DFT results

- K2Li2TiSe4 (space group C222): B3PW91 onset of the high-absorption region (α ≥ 10/μm) 3.776 eV, spectral reflectance at 589 nm 13.46 %, optical constant n at 589 nm 2.159, k (589 nm) 0.000, optical constant n at 193 nm 1.932, k (193 nm) 0.651